Simulation summary

We ran r2SCAN on Zr3FeAl3Si2 in No. 189 and found that its volume is 17 Å³ per atom.